DFT results

HgZnSiS4 [I-4] was studied in DFT (PBE), where its formation energy from the elements equals -0.56 eV per atom.